Simulation summary

At the PBEsol level, Cr substituting for Mo in Ti2MoSi2 [P4/mbm] (1 in 6) shows an energy of substitution of 0.63 eV.
According to PBEsol, titanium-site gold (Au_Ti) in AlCTi3 [C2/m, #12] (1 out of 21) has an energy of substitution of 2.06 eV.
According to r²SCAN-L, Cu substituting for B in zinc-blende BP [F-43m] (1 in 27) (remark: doubtful: it includes the strain energy of another functional's geometry) has an energy of substitution of 3.14 eV.
According to HSE06, Cu substituting for Ni in FeNiAs [P-62m] (1 in 9) (remark: not the ground state; doubtful: it includes the strain energy of another functional's geometry) has an energy of substitution of 1.20 eV.